| formula | symmetry | case | method | change in volume [%] |
|---|---|---|---|---|
| hexagonal Ni2In | - | pressurized to 6 GPa | PBE | -3.868 |
| CuPd2AuSn2 | P-3m1 | pressurized to 7.5 GPa | r2SCAN | -5.001 |